Computed values

Q: What does PBE+D3(BJ) give for rock-salt SnP [Fm-3m] (+1.5% uniaxial strain along [001])?
A: The frequency of the lowest Γ-point optical mode (negative values denote imaginary frequencies) is 82.97 cm-1.

Q: What does r2SCAN give for GaBP2 [No. 160]?
A: The frequency of the lowest Γ-point optical mode (negative values denote imaginary frequencies) is 135.8 cm-1.

Task: estimate the PBEsol result for ZrNF (zirconium nitride fluoride) [No. 216].
Answer: frequency of the lowest Γ-point optical mode (negative values denote imaginary frequencies) 258.7 cm-1 and average high-frequency dielectric constant 6.832

Task: estimate the PBE result for LaNbO4 [I41/a] (at 3 GPa).
Answer: frequency of the lowest Γ-point optical mode (negative values denote imaginary frequencies) 85.95 cm-1

Q: What does PBE give for Ca4Al2TaNbO12 [I4/mmm]?
A: The frequency of the lowest Γ-point optical mode (negative values denote imaginary frequencies) is -214.9 cm-1.

Q: What does EAM (force field) give for FePtNi2 [No. 25]?
A: The frequency of the lowest Γ-point optical mode (negative values denote imaginary frequencies) is 93.82 cm-1.

Task: estimate the AM05 result for MgZnO2 [No. 160].
Answer: frequency of the lowest Γ-point optical mode (negative values denote imaginary frequencies) 106.6 cm-1

Q: What does PET-OMat-S (machine-learned potential) give for Pd12ZnAl3 [No. 123]?
A: The frequency of the lowest Γ-point optical mode (negative values denote imaginary frequencies) is 51.82 cm-1.

Q: What does PBEsol give for Mg3ZnO4 [No. 221] (under an applied pressure of 5 GPa)?
A: The frequency of the lowest Γ-point optical mode (negative values denote imaginary frequencies) is 187.0 cm-1 and the average high-frequency dielectric constant is 3.658.

Q: What does PBEsol give for gamma-germanium(IV) nitride (ε_biax = -1.5% in the (001) plane)?
A: The frequency of the lowest Γ-point optical mode (negative values denote imaginary frequencies) is 145.8 cm-1.

Task: estimate the MACE-MPA-0 (machine-learned potential) result for Y3TiO6 [No. 8].
Answer: frequency of the lowest Γ-point optical mode (negative values denote imaginary frequencies) 84.76 cm-1

Q: What does PBE give for GeSi3 [R3m] (+4.5% biaxial strain in the (0001) plane)?
A: The frequency of the lowest Γ-point optical mode (negative values denote imaginary frequencies) is 93.70 cm-1.